{"formula": "AlGaAs2(100) [P-4m2] [zincblende (110)]/BiOBr(001) [P4/nmm], coincidence cell 2", "xc": "r2SCAN+rVV10 with HSE06 band edges", "VBO (AlGaAs2 relative to BiOBr) [eV]": 2.73, "CBO (AlGaAs2 relative to BiOBr) [eV]": 1.68}
{"formula": "LaOF(100) [P4/nmm] covered by Ti3Al(0001) [P6_3/mmc], coincidence cell 2", "xc": "r2SCAN+rVV10", "remark": "this method failed a lab check: work of separation", "ideal work of separation [J m-2]": 1.50}
{"formula": "Ti3ZnN", "sg": "Cmcm", "xc": "DFT-r2SCAN", "computed band gap [eV]": 0.00}
{"formula": "TaN(100) [Fm-3m] covered by YH2(111) [Fm-3m], coincidence cell 2", "xc": "r2SCAN+rVV10", "ideal work of separation [J m-2]": 2.06, "shortest interfacial contact distance [angstrom]": 1.93, "contact potential difference Φ(YH2) − Φ(TaN) [eV]": 0.0428}
{"formula": "Pd(001) on LiGaO2(010) (β-NaFeO2 structure)", "xc": "r2SCAN+rVV10 with HSE06 band edges", "n-type SBH [eV]": 2.13}
{"formula": "SrAl4O7(100) [C2/c] covered by Ac(111) [Fm-3m]", "xc": "r2SCAN+rVV10", "shortest interfacial contact distance [angstrom]": 2.38, "interface dipole [eV]": 1.41}
{"formula": "phosphorene/MoSi2N4 van der Waals heterostructure", "xc": "r2SCAN+rVV10", "binding energy E_b [meV Å⁻²]": 19.1, "interface spacing [angstrom]": 3.46, "interface dipole [eV]": 0.158}
{"formula": "CaCu6Ge2 (102)", "sg": "P4/mmm", "xc": "DFT-r2SCAN", "specific surface energy [J m-2]": 1.18}
{"formula": "SiC(110) [F-43m] covered by KDyS2(10-14) [R-3m]", "xc": "r2SCAN+rVV10", "ideal work of separation [J m-2]": 1.35, "shortest interfacial contact distance [angstrom]": 2.30, "interface dipole [eV]": -2.00}
{"formula": "Ni(110) [Fm-3m] covered by SrMg(110) [Pm-3m]", "xc": "r2SCAN+rVV10", "ideal work of separation [J m-2]": 2.82, "shortest interfacial contact distance [angstrom]": 2.63, "contact potential difference Φ(SrMg) − Φ(Ni) [eV]": -1.48}
{"formula": "Im-3m Ta(110) on P-3m1 Pd3P2S8(0001)", "xc": "r2SCAN+rVV10", "shortest interfacial contact distance [angstrom]": 2.35, "interface dipole [eV]": -0.523}
{"formula": "InGaSb2(001) [P-4m2] [zincblende (100)] covered by WC(10-10) [P-6m2]", "xc": "r2SCAN+rVV10", "shortest interfacial contact distance [angstrom]": 2.13, "interface dipole [eV]": 1.10}
{"formula": "CoSi(100) [P2_13]/Ag2BaGeS4(001) [I-42m] contact", "xc": "r2SCAN+rVV10 with HSE06 band edges", "remark": "this method failed a lab check: a barrier's change between two metals on one substrate", "n-type SBH [eV]": 0.513, "p-type SBH [eV]": 1.11}
{"formula": "Ni(111) deposited on Y2SiO5(−111)", "xc": "r2SCAN+rVV10", "equilibrium interface separation d_eq [angstrom]": 1.75}
{"formula": "NiAl(110) deposited on LaAlO3(10−14)", "xc": "r2SCAN+rVV10", "remark": "this method failed a lab check: a work of adhesion's change between two substrates", "ideal work of separation [J m-2]": 1.11, "effective work of adhesion min(W_sep, 2γ_metal) [J m-2]": 1.11, "contact angle [deg]": 116}
{"formula": "I4/mmm In(001) on Fm-3m TaC(100), fit 2", "xc": "r2SCAN+rVV10", "ideal work of separation [J m-2]": 1.11, "shortest interfacial contact distance [angstrom]": 2.66, "contact potential difference Φ(In) − Φ(TaC) [eV]": 0.392}